{"compound": "boundary diffusion of the substitutional-Co/Ru-site-vacancy pair along the Σ3 (111) symmetric tilt boundary with [11̄0] tilt axis in CsCl-type RuAl", "method": "RPBE", "remark": "not checked against measurements", "defect segregation energy, E_seg, from the RuAl bulk to the boundary (negative for attraction) [eV]": -0.78}